SiH2I2 adsorbed on bare Mo(110), coverage 0.89 per nm², reacted: split into Si (on Mo), 2 × H (on Mo) and 2 × I (on Mo), 2 Si-H and 2 I-Si bonds opened / r2SCAN+rVV10 / shortest I(adsorbate)-Mo(surface) bond length: 2.82 angstrom / shortest Si(adsorbate)-Mo(surface) bond length: 2.43 angstrom / shortest H(adsorbate)-Mo(surface) bond length: 1.93 angstrom